Sn2PbSi5 (space group #111), ε_[001] = -1.5%, uniaxial; PET-MAD-S 1.6 (machine-learned potential) (remark: without LO-TO splitting); highest zone-center phonon frequency 425 cm-1
Li3TaSSe3 (space group #160); HSE06; theoretical smallest direct gap 3.957 eV
A15 V3Si (space group #223), ε_[111] = -0.8%, uniaxial; MACE-MPA-0 (machine-learned potential) (remark: without LO-TO splitting); highest zone-center phonon frequency 310 cm-1
HfTa2NbC4 (space group #47), with the lattice vectors of VTa2NbC4; r2SCAN; density of states within about 0.2 eV of the Fermi level 0.284 states/eV per atom